{"compound": "scission of the B–O bond in the borosilicate glass model cluster B(OH)2-OSi(OH)3 by aqueous HF2⁻", "system": "1 extra explicit H2O, etchant concentration 1 mol/L, stepwise via adduct", "method": "LC-ωPBE-D3(BJ)/SMD//B3LYP-D4", "remark": "this method missed its lab check; the change with temperature is unreliable; with so few waters the barrier may be far off", "log10 of the Eyring rate per bond in s⁻¹ (80 °C, 1 mol/L of etchant)": 3.3}
{"compound": "first TS, Si-Si cleavage of SiH2(SiH3)-SiH3 (Si cluster) by HF2⁻, aq.", "system": "no further explicit waters, etchant at 1 mol/L, associative path; at this point: Si-F forms", "method": "B3LYP-D4/C-PCM", "Si-Si distance (bond to the leaving group) [Å]": 2.515, "magnitude of the imaginary frequency [cm-1]": 334, "Si-F distance (forming bond) [Å]": 1.785, "angle between the forming bond and the bond to the leaving group [degrees]": 176}
{"compound": "GaAs (gallium arsenide)", "space_group": "F-43m, cubic", "system": "silicon on the gallium sublattice at the Ga core of an undissociated 60° perfect dislocation, Burgers vector 1/2⟨110⟩, line along ⟨110⟩, glide plane (111), core structure: glide set, with a 5/7 ring and a single period, one defect per 16.0 Å of line", "method": "dielectric-dependent r²SCAN hybrid on r²SCAN geometries", "remark": "the same calculation in r2SCAN missed its lab check in Si; includes the potential of a charged line, which depends on the cell", "binding energy to the dislocation (positive if they attract, Fermi level at mid-gap, charge -1 at the core and +1 in the bulk) [eV]": 0.49}
{"compound": "reaction Cu(P(CH3)3)(Cp)* + H* → Cu(P(CH3)3)* + CpH* on Al/Cu-terminated θ-CuAl2(101)", "method": "RPBE//rev-vdW-DF2", "remark": "a bond is so stretched that an adsorbate may be little more than its pieces; only an estimate, as no saddle converged", "activation barrier from the separately adsorbed reactants [eV]": 0.69}
{"compound": "wurtzite aluminum nitride", "space_group": "P63mc, hexagonal", "system": "Ag at the Al position (AgAl), defect conc. 1E20/cm3, q = +1, 3 unpaired e⁻, excl. free-carrier scattering", "method": "r²SCAN + T-matrix and Boltzmann transport", "remark": "this method missed its lab check on dopants that give free carriers; leaves out scattering by the defect's spin or reorientation", "mean phonon-defect scattering rate from the mass change alone (2 THz) [ns⁻¹]": 1.4, "mean phonon-defect scattering rate from the mass change alone (3 THz) [ns⁻¹]": 11, "mean phonon-defect scattering rate from the mass change alone (4 THz) [ns⁻¹]": 90, "mean phonon-defect scattering rate from the mass change alone (6 THz) [ns⁻¹]": 170, "mean phonon-defect scattering rate from the mass change alone (8 THz) [ns⁻¹]": 59, "mean phonon-defect scattering rate from the mass change alone (12 THz) [ns⁻¹]": 67}
{"compound": "HfZrO4 (HZO)", "space_group": "Pc, monoclinic", "system": "N–La defect pair (NO–LaHf), polar orthorhombic phase, Hf and Zr in alternate (001) planes, charge +1, spin 1/2, on the O site with 2 Hf and 2 Zr at a mean 2.19 Å, about C1 symmetry, nucleus: N with 1 O at 1.36 Å, 1 Hf at 2.15 Å, 1 Zr at 2.15 Å and 1 La at 2.64 Å, part of the defect and with the most spin", "method": "HSE06 hybrid DFT", "remark": "this charge is never the stable one", "principal ¹⁴N hyperfine value (smallest in size) [MHz]": -10.0, "principal ¹⁴N hyperfine value (middle in size) [MHz]": -12.4, "principal ¹⁴N hyperfine value (largest in size) [MHz]": 94.9, "core-polarization part of the isotropic ¹⁴N hyperfine coupling [MHz]": -35.3}
{"compound": "InGaZnO4 (IGZO)", "space_group": "P2/m, monoclinic", "system": "F–Sn defect pair (F_i–Sn_Ga), cation-ordered cell, M = 1 μB at charge +1, M = 0 μB at charge 0", "method": "r²SCAN + one-dimensional multiphonon theory with HSE06 coupling", "remark": "one charge would lose its carrier to a band; from an extrapolated curve; other routes probably dominate; such values missed their lab check badly, and real capture can be far faster", "direct multiphonon capture cross-section at 300 K (hole capture at charge 0) [cm²]": 3.2e-23}
{"compound": "N-vacancy–2F complex near the interface of a SiO2 overlayer on GaN(1-100)", "system": "0.5 Å from interface 1 on the GaN side", "method": "HISS", "remark": "one site in one model; the defect moves or rebonds away from this site; includes a wider rearrangement of the stack; not checked against measurements", "passivation reaction energy (negative if exothermic) exchanging atoms with F2 molecules (Fermi level at mid-gap of GaN) [eV]": -8.53, "passivation reaction energy (negative if exothermic) from 2 HF, releasing H2 (Fermi level at mid-gap of GaN) [eV]": -2.45}
{"compound": "low-cristobalite SiO2 (101) facet carrying trimethylsilyloxy groups at 2.4/nm² and OH at 2.4/nm²", "system": "C atom (in a molecule with no bond to the surface; bonded to 3 H and C; one of 3 alike) of intact adsorbed (3-aminopropyl)triethoxysilane, adsorbate coverage of 0.61 per nm²", "method": "r²SCAN on r²SCAN+rVV10 geometries", "remark": "one of several forms of this termination", "Bader charge of C (ground state) [e]": 0.03, "Bader charge of C (with the core hole, counting its charge) [e]": -1.10, "adsorbate's gain of Bader electrons with the core hole (which overstates the charge transfer)": 0.04, "range of the initial-state C 1s shifts over the like atoms (highest less lowest) [eV]": 0.41}
{"compound": "P-for-Ge substitution near the GeO2/Ge(001) interface", "system": "3.6 Å on the germanium side of interface no. 1", "method": "HISS", "remark": "one site in one model; shallow levels aren't counted", "stable charge with the Fermi level at the VBM of Ge [e]": 1, "stable charge with the Fermi level at the CBM of Ge [e]": -1}
{"compound": "elementary step Co(CO)3(NO)* → Co(CO)3* + NO* on CoAl(110) (Al/Co termination) precovered with 4.4 H per nm²", "system": "surface cell area 0.91 nm²", "method": "RPBE//rev-vdW-DF2", "remark": "the program warned about an electronic state", "activation barrier from the adsorbed reactant [eV]": 0.65, "energy of the transition state relative to the gas-phase reactant [eV]": -0.45}
{"compound": "monoclinic hafnium oxide", "system": "Zr–Nb defect pair (ZrHf–NbHf), charge 0, spin 1/2, about C1 symmetry, nucleus: Hf with 7 O at 2.05 to 2.25 Å, 3.45 Å from the atom with the most spin", "method": "r²SCAN on HSE06 geometries", "net spin on the atom (in its Voronoi cell) [electrons]": 0.005}
{"compound": "4H-silicon carbide", "space_group": "P63mc, hexagonal", "system": "H–C defect pair (H_i–C_i), total magnetization (μB): 0 for q = +1, 1 for q = 0", "method": "DD-r²SCAN", "mass-weighted displacement ΔQ between the charge states (+1/0) [amu^½ Å]": 0.70, "largest displacement of an atom between the charge states (+1/0) [Å]": 0.06}
{"compound": "VN (vanadium nitride)", "space_group": "P-6m2, hexagonal", "system": "chlorine trapped by the vanadium vacancy, Cl coordinated by 6 N and 3 V", "method": "r²SCAN+rVV10 on rescaled r²SCAN geometries", "remark": "not checked against measurements; the lowest interstitial has a host atom off its site, which may take a high barrier to reach; in the undisturbed crystal it would dissolve less, bind to vacancies much more strongly and perhaps move faster; the small cell strains the interstitial, raising its energy", "binding energy of interstitial Cl to the vacancy (positive if they attract, without zero-point energy) [eV]": 3.81, "binding energy of interstitial Cl to the vacancy (positive if they attract, with zero-point energy from r2SCAN) [eV]": 3.85}
{"compound": "amorphous indium gallium zinc oxide with an atomic ratio of In:Ga:Zn = 3:2:1", "system": "In atom (bonded to 6 O; 2.57 Å from the defect) at interstitial H (charge +1; as a hydroxyl; nearest metals Zn at 2.4 Å, In at 2.6 Å, Zn at 2.8 Å, Ga at 3.2 Å and Ga at 3.4 Å)", "method": "r2SCAN meta-GGA", "remark": "such values missed their lab check, which had only other elements; a learned potential made the glass", "quadrupole coupling C_Q of ¹¹⁵In [MHz]": 120, "field-gradient asymmetry η": 0.39}
{"compound": "clean bixbyite In2O3(111) surface", "system": "C atom (bonded to 3 F and C; one of 2 alike) of intact adsorbed hexafluoroacetylacetone (enol), adsorbate coverage of 0.56 per nm²", "method": "r²SCAN ΔSCF on r²SCAN+rVV10 geometries", "remark": "not checked against measurements", "core-level C 1s binding-energy shift (relative to C bonded to 3 F and C in gaseous Hhfac, a mean over 2 such atoms) [eV]": -1.96, "initial-state part of the C 1s shift (relative to C bonded to 3 F and C in gaseous Hhfac, a mean over 2 such atoms) [eV]": -0.83, "final-state (screening) part of the C 1s shift (relative to C bonded to 3 F and C in gaseous Hhfac, a mean over 2 such atoms) [eV]": -1.13}
{"compound": "bare buckled-dimer Ge(100)-p(2×2) + Cl (6.3 nm⁻²)", "system": "recoil ejection of GeCl from the surface, GeCl with 3 Ge-Ge bonds to the surface given 6.591 eV of translational energy straight out along the normal, its Ge starting 2.03 Å under the highest atom, single run in a 1.28 nm² cell at 0 K", "method": "r²SCAN molecular dynamics", "force pulling the GeCl back (at 166.52 fs) [eV/Å]": 0.70, "force pulling the GeCl back (at 202.25 fs) [eV/Å]": 0.31}
{"compound": "the gas-phase silylation BBr3 + Si2Cl6 → BBr2SiCl3 + SiBrCl3", "method": "r²SCAN-D4//ωB97X-D3(BJ)", "remark": "not checked against measurements", "reaction enthalpy at 298 K [kJ/mol]": -8.3}
{"compound": "AlTi2C", "space_group": "P63/mmc, hexagonal", "system": "MAX-phase structure under uniaxial tensile stress along [10-10], lateral and shear stresses relaxed to zero", "method": "RPBE", "remark": "the same calculation in r2SCAN missed its lab check; in r2SCAN an instability sets in before the peak", "ideal tensile strength (first peak of the true stress) [GPa]": 26.7}
{"compound": "clean (111) surface of iridium", "system": "band of the in-plane vibration of H bonded to three Ir (the highest in wavenumber of 3 such; 2 modes per cell) at the reacting site after the step SiH3* → SiH2* + H* (earlier: SiH4 dissociates at its bond to H), cell area 1.0 nm²", "method": "rev-vdW-DF2", "remark": "such values missed their lab check in r2SCAN+rVV10; one H had left the Si atom beforehand, which the equation doesn't show; the product may have lower forms", "harmonic wavenumber (intensity-weighted mean) [cm-1]": 580}
{"compound": "tetragonal SrTiO3", "space_group": "I4/mcm", "system": "Os on Ti's site, net spin 3 μB at charge +1 and 2 μB at charge 0", "method": "HSE06 hybrid DFT", "remark": "depends on the cell's size; may include a distortion of the host itself; such values missed their lab check", "relaxation energy (charge +1, from the geometry of charge 0) [eV]": 0.85, "Huang Rhys factor (charge +1, from the geometry of charge 0)": 15, "effective phonon energy (charge +1, along the +1/0 configuration coordinate) [meV]": 45, "relaxation energy (charge 0, from the geometry of charge +1) [eV]": 0.81, "Huang Rhys factor (charge 0, from the geometry of charge +1)": 14, "effective phonon energy (charge 0, along the +1/0 configuration coordinate) [meV]": 47}
{"compound": "TiN(111)/o-Hf0.5Zr0.5O2/TiN(111) heterostructure with extra O at an areal density of 5.6 nm⁻²", "system": "O atom (bonded to 2 Hf at 2.01 to 2.63 Å, 1 Zr at 2.13 Å and 1 La at 2.26 Å; bonded to the added La; 4.0 Å into the orthorhombic Hf0.5Zr0.5O2 from the electrode's outer plane that the polarization points away from) at La on Zr's site (2.9 Å into the orthorhombic Hf0.5Zr0.5O2 from the electrode's outer plane that the polarization points away from) in a stack", "method": "LAK ΔSCF on r²SCAN geometries", "remark": "atoms' shifts narrowly missed their lab check; one small model of the interface; the oxide has a head-to-head domain wall; the shift's zero is unsure by a few tenths of an eV", "core-level O 1s binding-energy shift (relative to the mean line 3 to 5.5 Å from the metal in the orthorhombic Hf0.5Zr0.5O2 without the defect) [eV]": -0.65}
{"compound": "Sc2O3 with an amorphous structure", "system": "one H2 molecule, at rest in the lowest-energy site of one cell, centered 2.01 Å from the nearest atom of the pristine glass, shortest contact H–O 1.98 Å", "method": "r²SCAN+rVV10", "remark": "a learned potential made the glass; for the intact gas, which may also react with the glass", "harmonic wavenumber of the guest with the glass held still (highest mode) [cm-1]": 4060, "harmonic wavenumber of the guest with the glass held still (2nd highest mode) [cm-1]": 1030, "harmonic wavenumber of the guest with the glass held still (3rd highest mode) [cm-1]": 760, "harmonic wavenumber of the guest with the glass held still (4th highest mode) [cm-1]": 720, "harmonic wavenumber of the guest with the glass held still (5th highest mode) [cm-1]": 400, "harmonic wavenumber of the guest with the glass held still (6th highest mode) [cm-1]": 390}
{"compound": "reaction Ru(EtCp)2* → Ru(cyclo[C(CHCH3)CHCHCHCH])(EtCp)* + H* on Al-terminated RuAl(100) precovered with 1.9 CH3CH(CH2)CH3 per nm²", "system": "surface cell area 1.61 nm²", "method": "harmonic transition-state theory on rev-vdW-DF2", "remark": "this method missed its lab check on clean surfaces' barriers; any barrier to entering the layer is left out; may be too fast, as any rise to the separated fragments isn't counted", "log10 of the reaction probability per collision from the gas (300 °C, if the layer doesn't block it)": -5.1}